Calculations on a SnZn₂Au₈(100) slab in #12 (21.2 Å film) with HSE06 hybrid DFT yield an electronic density of states near the Fermi level (within about 0.2 eV) of 0.230 states/eV per atom.
Calculations on a PdMnYSi₂(100) slab in #119 (8.0 Å film) with DFT (PBEsol) (remark: doubtful) yield an electronic density of states near the Fermi level (within about 0.2 eV) of 0.732 states/eV per atom, an electron spin polarization in an energy window around E_F of -1.86 % and a largest atomic spin magnetic moment of 3.110 μ_B.
Calculations on a sheet of NbMoSe3Te in Pmn21 (2 layers) with rVV10 yield an electronic density of states near the Fermi level (within about 0.2 eV) of 0.885 states/eV per atom.
Calculations on a PdRhAs(101̄0) slab in #189 (22.3 Å film) with r2SCAN meta-GGA yield an electronic density of states near the Fermi level (within about 0.2 eV) of 0.310 states/eV per atom.
With HSE06 hybrid DFT, we obtain for an InMgLi₂(110) slab in #225 (9.4 Å film) an electronic density of states near the Fermi level (within about 0.2 eV) of 0.384 states/eV per atom.
With HSE06 hybrid DFT, we obtain for Sc4IrCo2 in R-3m an electronic density of states near the Fermi level (within about 0.2 eV) of 0.557 states/eV per atom.
With DFT (PBEsol), we obtain for a (110)-oriented film of PdCoLaP₂ (about 8 Å thick ({100} on the underlying tetragonal axes), with Ni for the outermost Co) an electronic density of states near the Fermi level (within about 0.2 eV) of 0.548 states/eV per atom.
Calculations on Ir₃Ru in #166 with TM yield an electronic density of states near the Fermi level (within about 0.2 eV) of 0.921 states/eV per atom and a ⟨v_F⟩ of 6.429 10⁵ m/s.
With DFT (PBEsol), we obtain for a ScLa₂Ge₂(100) slab in #127 (14.9 Å film) an electronic density of states near the Fermi level (within about 0.2 eV) of 0.929 states/eV per atom.
Calculations on an In₂Pt(101) slab in #140 (10.6 Å film) with HSEsol+SOC (remark: doubtful) yield an electronic density of states near the Fermi level (within about 0.2 eV) of 0.384 states/eV per atom.
With DFT (PBEsol), we obtain for Np2Rh2In in P4/mbm an electronic density of states near the Fermi level (within about 0.2 eV) of 2.640 states/eV per atom, an electron spin polarization in an energy window around E_F of 70.90 % and a largest atomic spin magnetic moment of 3.095 μ_B.
With r2SCAN+rVV10, we obtain for a Ni₂PdFe₂Mn(110) slab in #123 (5.5 Å film) an electronic density of states near the Fermi level (within about 0.2 eV) of 0.631 states/eV per atom, an electron spin polarization in an energy window around E_F of -56.47 % and a largest atomic spin magnetic moment of 4.125 μ_B.
With DFT (PBEsol), we obtain for a Ni₅Cr(101) slab in #123 (9.5 Å film) an electronic density of states near the Fermi level (within about 0.2 eV) of 1.613 states/eV per atom and a largest atomic spin magnetic moment of 0.717 μ_B.
Calculations on Ga₂Mn₂Si in #164 with WC yield an electronic density of states near the Fermi level (within about 0.2 eV) of 0.600 states/eV per atom, an electron spin polarization in an energy window around E_F of 12.93 % and a largest atomic spin magnetic moment of 2.002 μ_B.
Calculations on a (110) film of CaYIr (about 7 Å thick, with La for the outermost Ca) with vdW-DF2 yield an electronic density of states near the Fermi level (within about 0.2 eV) of 1.195 states/eV per atom.
With optB88-vdW, we obtain for PtLa₂Ba in #166 an electronic density of states near the Fermi level (within about 0.2 eV) of 1.419 states/eV per atom and a ⟨v_F⟩ of 1.873 10⁵ m/s.
Calculations on the (110) surface of Ta3Ni2 in I4/mmm (6.7 Å film) with DFT (PBEsol) yield an electronic density of states near the Fermi level (within about 0.2 eV) of 1.313 states/eV per atom.
With DFT (PBEsol), we obtain for the (110) surface of HfRuCoAl in F-43m (4.3 Å film) (remark: doubtful) an electronic density of states near the Fermi level (within about 0.2 eV) of 0.996 states/eV per atom.
Calculations on a Co₃Fe₂Mn(010) slab in #65 (4.0 Å film) with HSE06 hybrid DFT (remark: doubtful: the cells may be in different spin or electronic states, so their differences needn't come from the stated change) yield an electronic density of states near the Fermi level (within about 0.2 eV) of 0.244 states/eV per atom and an electron spin polarization in an energy window around E_F of -14.89 %.
With HSE06 hybrid DFT, we obtain for the (100) surface of Ta4Ga2N in Pbam (10.8 Å film) an electronic density of states near the Fermi level (within about 0.2 eV) of 0.407 states/eV per atom.
Calculations on a PdTi₄(101) slab in #139 (9.1 Å film) with MS-PBEl yield an electronic density of states near the Fermi level (within about 0.2 eV) of 1.285 states/eV per atom.
With DFT (PBEsol), we obtain for an In₃NSb₂(100) slab in #119 (8.4 Å film) an electronic density of states near the Fermi level (within about 0.2 eV) of 0.180 states/eV per atom.
With r2SCAN meta-GGA, we obtain for a (010)-oriented film of GaTi₂Ge₃ (about 11 Å thick (on the ordered crystal's own axes), with Nb for the outermost Ti) an electronic density of states near the Fermi level (within about 0.2 eV) of 0.501 states/eV per atom.
Calculations on a (001)-oriented film of Bi₂Pd₄Sr (about 11 Å thick (on the ordered crystal's own axes), with As for the outermost Bi) with r2SCAN meta-GGA yield an electronic density of states near the Fermi level (within about 0.2 eV) of 0.573 states/eV per atom.